Task: estimate the PET-MAD-S 1.6+D3(BJ) (machine-learned potential) result for In2SeS in P-6m2.
Answer: lowest optical phonon at the zone centre (negative if imaginary) 20.08 cm⁻¹